Simulation summary

formula	case	functional	remark	result
gaseous GeCl3(acac)	name: (acetylacetonato)trichlorogermane	ωB97M-V//ωB97X-D3(BJ)	not checked against measurements	vertical IP 9.71 eV; adiabatic ionization potential with rearrangement of the cation 8.91 eV; EA_v 0.84 eV; adiabatic electron affinity Eea 1.43 eV; VDE (anion) 1.90 eV
gaseous NEtMe2	name: ethyldimethylamine	PBE0-D3(BJ)//ωB97X-D3(BJ)	-	vertical IP 8.18 eV; adiabatic ionization potential 7.43 eV
gaseous AgCp	name: (cyclopentadienyl)silver	r²SCAN-D4//ωB97X-D3(BJ)	not checked against measurements	vertical IP 7.40 eV; adiabatic ionization potential 7.14 eV; EA_v 1.26 eV; adiabatic electron affinity Eea 1.36 eV; VDE (anion) 1.61 eV
gaseous PbBr3	name: lead tribromide	CCSD(T)//ωB97X-D3(BJ)	not checked against measurements	vertical IP 9.27 eV; adiabatic ionization potential with rearrangement of the cation 8.35 eV; EA_v 4.09 eV; adiabatic electron affinity Eea 4.66 eV; VDE (anion) 4.87 eV
gaseous PEt2	name: diethylphosphorus	ωB97M-V//ωB97X-D3(BJ)	not checked against measurements	vertical IP 7.78 eV; adiabatic ionization potential 7.28 eV; EA_v 0.62 eV; adiabatic electron affinity Eea 0.77 eV; VDE (anion) 0.84 eV
gaseous GaMe(NH3)	name: ammine(methyl)gallium	ωB97M-V//ωB97X-D3(BJ)	not checked against measurements	vertical IP 7.00 eV; adiabatic ionization potential 6.68 eV
gaseous Mo(NtBu)F2	name: (tert-butylimido)difluoromolybdenum	ωB97M-V//ωB97X-D3(BJ)	not checked against measurements	vertical IP 8.43 eV; adiabatic ionization potential 7.93 eV; EA_v 1.19 eV; adiabatic electron affinity Eea 1.29 eV; VDE (anion) 1.34 eV
gaseous SnCl3(OCH2CF3)	name: trichloro(2,2,2-trifluoroethoxo)tin	ωB97M-V//ωB97X-D3(BJ)	not checked against measurements	vertical IP 11.37 eV; adiabatic ionization potential 10.47 eV; EA_v 1.06 eV; adiabatic electron affinity Eea 2.52 eV; VDE (anion) 3.93 eV
gaseous CFBr2	name: dibromofluoromethyl radical	B2GP-PLYP-D3(BJ)//ωB97X-D3(BJ)	not checked against measurements	vertical IP 8.79 eV; EA_v 0.85 eV; adiabatic electron affinity Eea 2.26 eV; VDE (anion) 3.42 eV
gaseous IrCp(C2H4)	name: (cyclopentadienyl)(ethylene)iridium	r²SCAN-D4//ωB97X-D3(BJ)	not checked against measurements	vertical IP 6.98 eV; adiabatic ionization potential 6.79 eV; EA_v 0.67 eV; adiabatic electron affinity Eea 0.93 eV; VDE (anion) 1.10 eV
gaseous SnI2	name: tin diiodide	PBE0-D3(BJ)//ωB97X-D3(BJ)	not checked against measurements	vertical IP 8.73 eV; adiabatic ionization potential with rearrangement of the cation 8.63 eV; adiabatic electron affinity Eea 1.91 eV
gaseous TeEt2	name: diethyltellurium	CCSD(T)//ωB97X-D3(BJ)	not checked against measurements	vertical IP 7.68 eV; adiabatic ionization potential 7.65 eV
gaseous GeMeCl	name: chloro(methyl)germanium	CCSD(T)//ωB97X-D3(BJ)	not checked against measurements	vertical IP 9.22 eV; adiabatic ionization potential 8.86 eV; EA_v 0.84 eV; adiabatic electron affinity Eea 1.01 eV; VDE (anion) 1.17 eV
gaseous AlI2	name: aluminium diiodide	PBE0-D3(BJ)//ωB97X-D3(BJ)	not checked against measurements	vertical IP 8.02 eV; EA_v 1.89 eV; adiabatic electron affinity Eea 2.54 eV; VDE (anion) 2.90 eV
gaseous SnH(OMe)2	name: hydridodimethoxotin	ωB97M-V//ωB97X-D3(BJ)	not checked against measurements	vertical IP 8.37 eV; adiabatic ionization potential 7.35 eV; EA_v 1.81 eV; adiabatic electron affinity Eea 2.59 eV; VDE (anion) 3.22 eV
gaseous As(SH)3	name: tris(sulfanyl)arsine	PBE0-D3(BJ)//ωB97X-D3(BJ)	not checked against measurements	vertical IP 8.76 eV; adiabatic ionization potential 8.61 eV; adiabatic electron affinity Eea 0.98 eV; VDE (anion) 2.63 eV
gaseous B(allyl)Cl2	name: (allyl)dichloroborane	B2GP-PLYP-D3(BJ)//ωB97X-D3(BJ)	not checked against measurements	vertical IP 9.81 eV; adiabatic ionization potential 9.30 eV; adiabatic electron affinity Eea 0.28 eV; VDE (anion) 2.65 eV
gaseous Cu(acac)(OH2)	name: (acetylacetonato)(aqua)copper	r²SCAN-D4//ωB97X-D3(BJ)	not checked against measurements; the double hybrid and the other functionals disagree	vertical IP 6.93 eV
gaseous SnCl2(SMe2)	name: dichloro(dimethyl sulfide)tin	B2GP-PLYP-D3(BJ)//ωB97X-D3(BJ)	not checked against measurements	vertical IP 8.91 eV; adiabatic ionization potential 8.51 eV; adiabatic EA with the anion optimized to a complex of weakly interacting fragments 0.99 eV; anion VDE (anion is a weakly bound complex of fragments) 1.96 eV
gaseous SnS2	name: tin disulfide	PBE0-D3(BJ)//ωB97X-D3(BJ)	not checked against measurements	vertical IP 9.53 eV; adiabatic ionization potential 9.52 eV; EA_v 1.06 eV; adiabatic electron affinity Eea 2.32 eV; VDE (anion) 3.05 eV
gaseous ZrF2(OH)	name: difluoro(hydroxo)zirconium	PBE0-D3(BJ)//ωB97X-D3(BJ)	not checked against measurements	vertical IP 7.63 eV; adiabatic ionization potential 7.33 eV; EA_v 0.57 eV; adiabatic electron affinity Eea 0.65 eV; VDE (anion) 0.94 eV
gaseous InH	name: indium monohydride	r²SCAN-D4//ωB97X-D3(BJ)	not checked against measurements	vertical IP 7.89 eV; adiabatic ionization potential 7.88 eV; EA_v 0.44 eV; adiabatic electron affinity Eea 0.46 eV; VDE (anion) 0.45 eV
gaseous IrCp(C2H4)2	name: (cyclopentadienyl)bis(ethylene)iridium	PBE0-D3(BJ)//ωB97X-D3(BJ)	not checked against measurements	vertical IP 7.46 eV; adiabatic ionization potential 6.99 eV
gaseous VBr2	name: vanadium dibromide	PBE0-D3(BJ)//ωB97X-D3(BJ)	not checked against measurements	vertical IP 9.14 eV; adiabatic ionization potential 8.84 eV; EA_v 1.69 eV; adiabatic electron affinity Eea 1.82 eV; VDE (anion) 2.04 eV
gaseous HfCp2Br2	name: dibromobis(cyclopentadienyl)hafnium	PBE0-D3(BJ)//ωB97X-D3(BJ)	not checked against measurements	vertical IP 8.22 eV; adiabatic ionization potential 8.07 eV; EA_v 0.41 eV; adiabatic electron affinity Eea 0.83 eV; VDE (anion) 1.08 eV
gaseous WO2I2	name: diiododioxotungsten	r²SCAN-D4//ωB97X-D3(BJ)	not checked against measurements	vertical IP 9.84 eV; adiabatic ionization potential 10.03 eV; adiabatic electron affinity Eea 2.30 eV
gaseous GaCl3(SMe2)	name: trichloro(dimethyl sulfide)gallium	ωB97M-V//ωB97X-D3(BJ)	not checked against measurements	vertical IP 10.52 eV; IP_ad (cation is a complex of weakly interacting fragments) 9.32 eV; adiabatic EA with the anion optimized to a complex of weakly interacting fragments 1.11 eV; anion VDE (anion is a weakly bound complex of fragments) 3.49 eV
gaseous Sn(GeH3)Cl3	name: trichloro(germyl)tin	r²SCAN-D4//ωB97X-D3(BJ)	not checked against measurements	vertical IP 10.12 eV; adiabatic ionization potential 9.61 eV; EA_v 0.75 eV; adiabatic electron affinity Eea 2.01 eV; VDE (anion) 3.35 eV
gaseous Zr(OMe)4(NH3)	name: amminetetramethoxozirconium	r²SCAN-D4//ωB97X-D3(BJ)	not checked against measurements	vertical IP 8.22 eV; adiabatic ionization potential 7.83 eV
gaseous SiCl2(thf)	name: dichloro(tetrahydrofuran)silicon	r²SCAN-D4//ωB97X-D3(BJ)	not checked against measurements	vertical IP 8.08 eV; adiabatic ionization potential 7.12 eV; adiabatic EA with the anion optimized to a complex of weakly interacting fragments 0.85 eV; anion VDE (anion is a weakly bound complex of fragments) 1.81 eV
gaseous Y(NH2)3	name: triamidoyttrium	CCSD(T)//ωB97X-D3(BJ)	not checked against measurements	vertical IP 8.75 eV; adiabatic ionization potential 8.16 eV; adiabatic electron affinity Eea 0.32 eV; VDE (anion) 0.58 eV
gaseous MnO3	name: manganese trioxide	B2GP-PLYP-D3(BJ)//ωB97X-D3(BJ)	the double hybrid and the other functionals disagree; spin-contaminated; an electronic state is unsure	vertical IP 16.56 eV